First-principles data

| formula | space group | method | work function [eV] |
|---|---|---|---|
| Rb₂HgAsI₆ (110) | Fm-3m | r2SCAN+rVV10 | 4.98 |